Computed values

## RuWO5 (Amm2)
PBEsol results
density of states within about 0.4 eV of the Fermi energy: 0.260 states/eV per atom

## δ-AuSn (P63/mmc), Sc substituting for Au, 1 in 16
PBEsol results
density of states within about 0.4 eV of the Fermi energy: 0.387 states/eV per atom

## Ni6TiGe4 (P-6m2)
r2SCAN-L results
density of states within about 0.4 eV of the Fermi energy: 0.593 states/eV per atom

## AlGe13C2 (P1), dopants on mutually distant sites
GFN1-xTB (tight binding) results
density of states within about 0.4 eV of the Fermi energy: 0.161 states/eV per atom

## Sr2Ir2GaSi (P4mm), Al substituting for Si, 1 in 4
HSE06 results
density of states within about 0.4 eV of the Fermi energy: 0.381 states/eV per atom

## Sc4Pt2PdCu (R-3m), Cu_Pd^× defect, supercell of 32 atoms
HSE06 results
density of states within about 0.4 eV of the Fermi energy: 0.481 states/eV per atom

## Sc4Hf3TaN8 (R-3m)
r²SCAN results
density of states within about 0.4 eV of the Fermi energy: 0.243 states/eV per atom

## cubic Nb3Sn, Na_Sn defect, 25% Na doping
PBEsol results
density of states within about 0.4 eV of the Fermi energy: 1.197 states/eV per atom

## Ag3CuZn12 (P4/mmm), Cd substituting for Zn (site 2 of 5), 8.33% Cd
PBEsol results
density of states within about 0.4 eV of the Fermi energy: 0.268 states/eV per atom

## PtCu6Zn (P4/mmm), V_Cu^× defect (site 2 of 2), supercell of 32 atoms
r²SCAN results
density of states within about 0.4 eV of the Fermi energy: 0.286 states/eV per atom

## hcp Ag (P63/mmc), Ni substituting for Ag, 1 in 36
HISS results
density of states within about 0.4 eV of the Fermi energy: 0.254 states/eV per atom

## V8GaC4 (P-1), Ga_V^× defect (site 1 of 4), supercell of 26 atoms
r²SCAN results
density of states within about 0.4 eV of the Fermi energy: 0.625 states/eV per atom